- clean Rh(111) surface, surface Rh atom (bonded to 9 Rh, and to 2 C of the adsorbate; 0.2 Å above the adsorbate-free surface's top heavy atom) beside the adsorbed product of the step Cu(acac)2 → Cu(acac)* + acac*, at a coverage of 1.01/nm²: r2SCAN+rVV10 (remark: the product may have lower forms) smallest bond length d(Rh–Rh) 2.69 angstrom, longest Rh-Rh bond distance 2.79 angstrom, distance from Rh to the nearest C atom of the adsorbate 2.15 angstrom, Rh-C bond length to adsorbate (max) 2.33 angstrom